At the r2SCAN level, Hg3Er [P6_3/mmc] shows a K0 of 72 GPa.
According to r2SCAN, PdMnHf2 [P4/mmm] has a ΔHf of -0.39 eV per atom.
According to r2SCAN, TaTiB4 [Immm] (remark: metallic, and in good metals electrons carry most of the heat) has a B/G of 1.15, a compressional wave velocity of 8.57 km s⁻¹, a shear wave velocity of 5.43 km s⁻¹, a mean acoustic wave velocity of 5.97 km s⁻¹, a Debye temp. of 861 K and a glass limit of κ_lat of 2.5 W/(m·K).
According to r2SCAN, Mg2SbS [R-3m] has a Bader partial charge averaged over Mg sites of 1.65 e, a Bader partial charge averaged over Sb sites of -1.53 e and a Bader partial charge averaged over S sites of -1.77 e.
At the r2SCAN level, Ge7Si9 [P1] shows an elastic stiffness constant C44 of 76.6 GPa, an elastic stiffness constant C55 of 76.6 GPa, an elastic stiffness constant C66 of 48.5 GPa, an elastic stiffness constant C14 of 0.1 GPa, an elastic stiffness constant C15 of 0.0 GPa and an elastic stiffness constant C16 of 0.0 GPa.
According to HSE06, CaK2P2O7 [P2_1/c] has a calculated band gap of 6.79 eV.
At the r²SCAN+rVV10 level, Ca3S2Cl2 [C2/m] shows a mean Ca Bader volume of 13.3 Å3, a mean S Bader volume of 36.2 Å3 and a mean Cl Bader volume of 33.5 Å3.
According to r²SCAN+rVV10, Zr4ScTe8 [R-3m] has a real permittivity ε′ at 633 nm of 1.1 and an imaginary part of the relative permittivity at 633 nm of 7.6.
At the r2SCAN level, the 119Sn Mössbauer spectrum of La2AgSn2 [C2/m] shows an average Mössbauer isomer shift (IS) referenced to CaSnO3 or SnO2 of 1.86 mm/s.
At the r²SCAN+U level, Li2NiMn2TiO8 [C2/m] shows an electron effective mass of 2.90 m0.
At the r2SCAN level, Cr2Rh5Ge [Pbam] shows a principal EFG component Vzz at the Cr site of -1.19 ×10²¹ V/m², an electric field gradient asymmetry η at the chromium nucleus of 0.28, a magnitude of CQ(Cr) of 4.31 MHz, a position of the highest-frequency peak in the chromium NQR spectrum of 2.18 MHz, a principal EFG component Vzz at the Ge site of 5.69 ×10²¹ V/m² and an electric field gradient asymmetry η at the germanium nucleus of 0.21.
According to r2SCAN, Rh2CoTi3 [P4/mmm] has a K0 of 191 GPa.
According to r2SCAN, TiFePdGa [F-43m] has a net magnetization of 0.00 μB per atom.
At the r²SCAN+U level, Li2PbUCl8 [P-1] shows an E_above_hull of 34 meV atom⁻¹ and a theoretical density of 3.56 g cm⁻³.
According to r2SCAN, AuSb [P6_3/mmc] has a small-sphere absorption in water over the 400–700 nm range of 17 μm²/μm³ and a small-sphere absorption in water over the 700–1350 nm range of 3.3 μm²/μm³.
According to HSE06, K3Bi2As3O12 [C2/c] has a calculated band gap of 4.95 eV.
At the HSE06 level, BeCuP [P4/nmm] shows a calculated band gap of 1.27 eV.
According to r2SCAN, Ba5Re3O15Br [P63cm] has a ΔHf of -2.57 eV per atom.
At the r²SCAN+rVV10 level, RhPbRb2Cl8 [P-1] shows a 4p orbital population per Rb atom (occupied states) of 6.0, a mean energy of the filled rubidium 4p states measured from the valence band edge of -9.29 eV, a 6s orbital population per Pb atom (occupied states) of 1.8, a mean energy of the filled lead 6s states measured from the valence band edge of -6.87 eV, a 6p orbital population per Pb atom (occupied states) of 1.4 and a 4d orbital population per Rh atom (occupied states) of 7.5.
At the r²SCAN+rVV10 level, La6GeAs3S2 [C2/m] shows a R at λ = 450 nm of 31 %, a R at λ = 550 nm of 29 %, a R at λ = 633 nm of 28 % and a R at λ = 650 nm of 27 %.
According to r2SCAN, La2B4O9 [P-1] has an effective mass of holes at an angle of 5° to [10−1] of 4.8 m0, a hole mass 12° off the (010) normal of 11 m0 and an effective mass of holes at an angle of 15° to [101] of 20 m0.
According to r²SCAN shifted to the HSE06 gap, Sr2CuB2O6 [C2/m] has a static refractive index n(0) of 1.77, an electronic part of the relative permittivity (εel) of 3.13, a 589 nm refractive index of 1.80, a long-wavelength Δn of 0.173, a birefringence value (Δn) at λ = 589 nm of 0.224 and an Abbe's number of 27.
According to r2SCAN, RhMoV2 [P4/mmm] has a Bader partial charge averaged over V sites of 0.89 e, a Bader partial charge averaged over Mo sites of -0.58 e and a Bader partial charge averaged over Rh sites of -1.20 e.
At the r2SCAN level, Pd3Sc2Ge2 [C2/m] shows an unscreened plasma frequency of 2.99 eV, a Fermi velocity vF (rms) of 3.86 ×10⁵ m/s, a λ × ρ0 of 23.1 ×10⁻¹⁶ Ω m², a minimum unscreened plasma frequency of 2.60 eV, a highest plasma frequency ωp in any direction of 3.33 eV and a ρλ product along the best axis of 18.5 ×10⁻¹⁶ Ω m².